First-principles data

With DFT-PBEsol, we obtain for the ordered Mg₀.₂₅Zn₀.₇₅O (100) surface [I4/mmm] (8.5 Å film) a surface energy γ of 0.8 J m⁻².